Calculated properties

TiNi4Pt in P6/mmm by r2SCAN => mean Bader basin volume (Ti) 9.0 Å³, mean Bader basin volume (Ni) 11.5 Å³, mean Bader basin volume (Pt) 17.6 Å³